DFT results

Fe at the Ru(0001)/β-Si3N4(0001) coincidence interface, 1.58 nm² of interface per solute atom, surface cell ratio 25:3, relative rotation 30°, residual Si3N4 strain 2.6% / 2.6%
functional: PBEsol
remark: not checked against measurements; an idealized interface, with no sites tried inside the Si3N4
segregation energy at the most stable site, relative to a substitutional site in bulk Ru (negative = favorable segregation): -0.36 eV

In at the coincidence interface of Ru(0001) with bcc Ta(110), substituting on the most compressed Ru site, one solute atom per 0.76 nm², matched at 6:5 surface cells, rotated by 19.5°, Ta strained by 0.2% and -1.8%
functional: r2SCAN
remark: not checked against measurements; an idealized interface, with no sites tried inside the Ta
impurity segregation energy with respect to the substitutional position in bulk Ru (negative = attractive): -0.10 eV

chlorine impurity at the (11-24)[1-100] symmetric tilt boundary in hexagonal close-packed ruthenium, solute concentration at the boundary of 1 atom/0.65 nm²
functional: r2SCAN
remark: this method missed its lab check
segregation energy at the most stable site, relative to a substitutional site in bulk Ru (negative = favorable segregation): -1.89 eV

Mn at the Ru(0001)/O-terminated α-quartz SiO2(0001) coincidence interface, 0.82 nm² of interface per solute atom, surface cell ratio 13:4, relative rotation 13.9°, residual SiO2 strain -0.9% / -0.9%
functional: RPBE
remark: not checked against measurements; an idealized interface, with no sites tried inside the SiO2
segregation energy at the most stable site, relative to a substitutional site in bulk Ru (negative = favorable segregation): -1.02 eV